1. Cs₂AgInBr₃Cl₃ [Fmm2, no. 42], neutral chlorine-site vacancy (V_Cl) (4-fold site), vs. pure elements, 30 atoms/cell: GGA-PBEsol formation enthalpy 2.04 eV
2. CaCu5-type LaNi₅: optB86b-vdW net spin moment 0.21 μ_B/atom
3. CuInS2 [P3m1], (11-20) surface, 3.9 Å film: PBE+D3(BJ) calculated E_gap 1.08 eV [experimental value: bulk CuInS2 (chalcopyrite, I-42d): band gap 1.5 eV (298 K)]
4. LiCaSn [P-6m2], Cd substituting for Li (3-fold site), 1 in 12: r2SCAN+rVV10 (remark: doubtful) density of electronic states g(E) within roughly 0.4 eV on either side of the Fermi level 0.305 states/eV per atom